Calculated properties

Q: What does r²SCAN give for a neutral Zr vacancy in Hf4ZrC2N3 [I4mm] (50-atom cell)?
A: The mean outward shift of the defect site's first shell of neighbours is 0.070 Å and the largest shift of a host atom is 0.122 Å.

Q: What does r²SCAN give for Pd2AsTe [P-6m2]?
A: The density of states within about 0.2 eV of the Fermi level is 0.523 states/eV per atom.

Q: What does PET-OMAD-S (machine-learned potential) give for CaCu2Al2 [P4/nmm]?
A: The elastic constant C44 is 11.97 GPa, the Poisson's ratio (Hill average) is 0.379, the longitudinal speed of sound in a polycrystal is 4.819 km/s, the transverse speed of sound in a polycrystal is 2.126 km/s and the elastic Debye temperature is 275.4 K.

Task: estimate the r²SCAN result for W2SeTe3 [P2/m].
Answer: mean electron effective mass 0.49 m_e